Within r2SCAN meta-GGA, Al2GaZnLa (I-4m2, #119) is found to have a reflectance at a wavelength of 450 nm of 64 %, a reflectance at a wavelength of 550 nm of 61 %, a reflectance at a wavelength of 633 nm of 60 % and a reflectance at a wavelength of 650 nm of 59 %.

Within r2SCAN meta-GGA, Zn8Ni4Mg (I4/mmm, #139) is found to have a reflectance at a wavelength of 450 nm of 50 %, a reflectance at a wavelength of 550 nm of 52 %, a reflectance at a wavelength of 633 nm of 54 % and a reflectance at a wavelength of 650 nm of 55 %.

Sn2TaNbS4 (P-6m2) was studied in r2SCAN meta-GGA, where its reflectance at a wavelength of 450 nm equals 40 %, its reflectance at a wavelength of 550 nm equals 38 %, its reflectance at a wavelength of 633 nm equals 45 % and its reflectance at a wavelength of 650 nm equals 48 %.

Ti4Rh3Pd2 (C2/m) was studied in r2SCAN meta-GGA, where its reflectance at a wavelength of 450 nm equals 54 %, its reflectance at a wavelength of 550 nm equals 53 %, its reflectance at a wavelength of 633 nm equals 52 % and its reflectance at a wavelength of 650 nm equals 52 %.

NbTa6 (R-3, #148) was studied in r2SCAN meta-GGA, where its reflectance at a wavelength of 450 nm equals 43 %, its reflectance at a wavelength of 550 nm equals 37 %, its reflectance at a wavelength of 633 nm equals 53 % and its reflectance at a wavelength of 650 nm equals 59 %.

Au2Pt4La3 (C2/m, #12) was studied in r2SCAN meta-GGA, where its reflectance at a wavelength of 450 nm equals 48 %, its reflectance at a wavelength of 550 nm equals 48 %, its reflectance at a wavelength of 633 nm equals 46 % and its reflectance at a wavelength of 650 nm equals 46 %.

LaY2ScTe4 (P2/m) was studied in r2SCAN+rVV10, where its reflectance at a wavelength of 450 nm equals 14 %, its reflectance at a wavelength of 550 nm equals 18 %, its reflectance at a wavelength of 633 nm equals 35 % and its reflectance at a wavelength of 650 nm equals 38 %.

Within r2SCAN meta-GGA, ZnIr2Ca2Ge3 (Cm, #8) is found to have a reflectance at a wavelength of 450 nm of 40 %, a reflectance at a wavelength of 550 nm of 50 %, a reflectance at a wavelength of 633 nm of 57 % and a reflectance at a wavelength of 650 nm of 57 %.

NiRuZnSn (F-43m) was studied in r2SCAN meta-GGA, where its reflectance at a wavelength of 450 nm equals 44 %, its reflectance at a wavelength of 550 nm equals 43 %, its reflectance at a wavelength of 633 nm equals 54 % and its reflectance at a wavelength of 650 nm equals 56 %.

Within r2SCAN meta-GGA, Ga4AgCu3La2 (P-4m2, #115) is found to have a reflectance at a wavelength of 450 nm of 50 %, a reflectance at a wavelength of 550 nm of 56 %, a reflectance at a wavelength of 633 nm of 59 % and a reflectance at a wavelength of 650 nm of 61 %.

Within r2SCAN meta-GGA, AlNiSrSi2 (I-4m2, #119) is found to have a reflectance at a wavelength of 450 nm of 43 %, a reflectance at a wavelength of 550 nm of 48 %, a reflectance at a wavelength of 633 nm of 44 % and a reflectance at a wavelength of 650 nm of 44 %.

Within r2SCAN meta-GGA, SrCaPt2Ga4 (Amm2) is found to have a reflectance at a wavelength of 450 nm of 47 %, a reflectance at a wavelength of 550 nm of 56 %, a reflectance at a wavelength of 633 nm of 58 % and a reflectance at a wavelength of 650 nm of 59 %.

AlAu6La (P4/mmm, #123) was studied in r2SCAN meta-GGA, where its reflectance at a wavelength of 450 nm equals 54 %, its reflectance at a wavelength of 550 nm equals 60 %, its reflectance at a wavelength of 633 nm equals 66 % and its reflectance at a wavelength of 650 nm equals 67 %.

Within r2SCAN meta-GGA, InY3B (Pm-3m, #221) is found to have a reflectance at a wavelength of 450 nm of 55 %, a reflectance at a wavelength of 550 nm of 34 %, a reflectance at a wavelength of 633 nm of 37 % and a reflectance at a wavelength of 650 nm of 38 %.

Within r2SCAN+rVV10, Bi2Te (I41/amd) is found to have a reflectance at a wavelength of 450 nm of 60 %, a reflectance at a wavelength of 550 nm of 60 %, a reflectance at a wavelength of 633 nm of 64 % and a reflectance at a wavelength of 650 nm of 64 %.

AlRuSc4 (F-43m, #216) was studied in r2SCAN meta-GGA, where its reflectance at a wavelength of 450 nm equals 56 %, its reflectance at a wavelength of 550 nm equals 57 %, its reflectance at a wavelength of 633 nm equals 54 % and its reflectance at a wavelength of 650 nm equals 53 %.

ordered SnSe0.8S0.2 (I4/mmm, #139) was studied in r2SCAN+rVV10, where its reflectance at a wavelength of 450 nm equals 68 %, its reflectance at a wavelength of 550 nm equals 62 %, its reflectance at a wavelength of 633 nm equals 60 % and its reflectance at a wavelength of 650 nm equals 60 %.

Within r2SCAN meta-GGA, La2CuZn2 (C2/m) is found to have a reflectance at a wavelength of 450 nm of 60 %, a reflectance at a wavelength of 550 nm of 64 %, a reflectance at a wavelength of 633 nm of 63 % and a reflectance at a wavelength of 650 nm of 63 %.

Within r2SCAN meta-GGA, InPt6Ba2Si (C2/m, #12) is found to have a reflectance at a wavelength of 450 nm of 52 %, a reflectance at a wavelength of 550 nm of 52 %, a reflectance at a wavelength of 633 nm of 51 % and a reflectance at a wavelength of 650 nm of 51 %.

Within r2SCAN meta-GGA, AlPdTi4 (P4/mmm, #123) is found to have a reflectance at a wavelength of 450 nm of 53 %, a reflectance at a wavelength of 550 nm of 60 %, a reflectance at a wavelength of 633 nm of 62 % and a reflectance at a wavelength of 650 nm of 62 %.

GaY8Se4S3 (R-3m, #166) was studied in r2SCAN meta-GGA, where its reflectance at a wavelength of 450 nm equals 23 %, its reflectance at a wavelength of 550 nm equals 33 %, its reflectance at a wavelength of 633 nm equals 44 % and its reflectance at a wavelength of 650 nm equals 46 %.

Mg3Pd2Ga7 (R-3m) was studied in r2SCAN meta-GGA, where its reflectance at a wavelength of 450 nm equals 72 %, its reflectance at a wavelength of 550 nm equals 71 %, its reflectance at a wavelength of 633 nm equals 72 % and its reflectance at a wavelength of 650 nm equals 72 %.

Within r2SCAN meta-GGA, Pd6PtSi (R-3) is found to have a reflectance at a wavelength of 450 nm of 51 %, a reflectance at a wavelength of 550 nm of 59 %, a reflectance at a wavelength of 633 nm of 63 % and a reflectance at a wavelength of 650 nm of 63 %.

MoHfGe (Pnma, #62) was studied in r2SCAN meta-GGA, where its reflectance at a wavelength of 450 nm equals 50 %, its reflectance at a wavelength of 550 nm equals 52 %, its reflectance at a wavelength of 633 nm equals 51 % and its reflectance at a wavelength of 650 nm equals 51 %.

Within r2SCAN meta-GGA, CuZr2As (P2_1/m, #11) is found to have a reflectance at a wavelength of 450 nm of 42 %, a reflectance at a wavelength of 550 nm of 43 %, a reflectance at a wavelength of 633 nm of 42 % and a reflectance at a wavelength of 650 nm of 42 %.

Within r2SCAN meta-GGA, In2Ni9Ti (P4/mmm, #123) is found to have a reflectance at a wavelength of 450 nm of 59 %, a reflectance at a wavelength of 550 nm of 62 %, a reflectance at a wavelength of 633 nm of 68 % and a reflectance at a wavelength of 650 nm of 69 %.

Within r2SCAN meta-GGA, AgMg2Ca (P4/nmm, #129) is found to have a reflectance at a wavelength of 450 nm of 81 %, a reflectance at a wavelength of 550 nm of 84 %, a reflectance at a wavelength of 633 nm of 81 % and a reflectance at a wavelength of 650 nm of 81 %.

Within r2SCAN+rVV10, ordered Ba0.5Sr0.5As (Cm, #8) is found to have a reflectance at a wavelength of 450 nm of 33 %, a reflectance at a wavelength of 550 nm of 31 %, a reflectance at a wavelength of 633 nm of 30 % and a reflectance at a wavelength of 650 nm of 30 %.

Within r2SCAN meta-GGA, Al2PdNi9 (P4/mmm, #123) is found to have a reflectance at a wavelength of 450 nm of 62 %, a reflectance at a wavelength of 550 nm of 66 %, a reflectance at a wavelength of 633 nm of 66 % and a reflectance at a wavelength of 650 nm of 66 %.

Within r2SCAN meta-GGA, CaPtSi2 (Cmcm) is found to have a reflectance at a wavelength of 450 nm of 43 %, a reflectance at a wavelength of 550 nm of 44 %, a reflectance at a wavelength of 633 nm of 45 % and a reflectance at a wavelength of 650 nm of 46 %.

Within r2SCAN meta-GGA, Al4Ag4Sr3 (I-43m, #217) is found to have a reflectance at a wavelength of 450 nm of 57 %, a reflectance at a wavelength of 550 nm of 61 %, a reflectance at a wavelength of 633 nm of 59 % and a reflectance at a wavelength of 650 nm of 58 %.

Pt4ZnAl3 (I4/mmm) was studied in r2SCAN meta-GGA, where its reflectance at a wavelength of 450 nm equals 45 %, its reflectance at a wavelength of 550 nm equals 44 %, its reflectance at a wavelength of 633 nm equals 49 % and its reflectance at a wavelength of 650 nm equals 51 %.